First-principles data

crystal & symmetry & case & theory & density of states within about 0.2 eV of the Fermi energy [states/eV per atom] \\
\hline
CaIn$_2$ & No. 227 & - & SCAN & 0.459 \\
NbWO$_4$ & No. 65 & uniaxial strain ∥ [010]: -0.8% & PBE & 0.483 \\
IrCu$_2$Al$_3$ & No. 123 & - & PW91 & 0.345 \\
Sc$_6$MgCdC$_2$ & No. 225 & (001) biaxial strain, ε = +3% & r2SCAN & 0.956 \\